| formula | space group | case | method | C_Q(⁶⁹Ga) [MHz] | η | atomic spin population (Voronoi partitioning) [electrons] | s-orbital spin population in the atom's PAW sphere [electrons] | site-projected net spin of p character (PAW sphere) [electrons] | N_d↑ − N_d↓ in the atom's PAW sphere [electrons] |
|---|---|---|---|---|---|---|---|---|---|
| wurtzite gallium nitride | P6_3mc, #186 | Li-Si pair (Li_Ga–Si_Ga), charge 0, spin 1/2, about Cs symmetry, nucleus: Ga with 4 N at 1.93 to 1.95 Å, 1.94 Å from the atom with the most spin | HSE06 | 14.1 | 0.07 | -0.004 | -0.005 | -0.010 | 0.009 |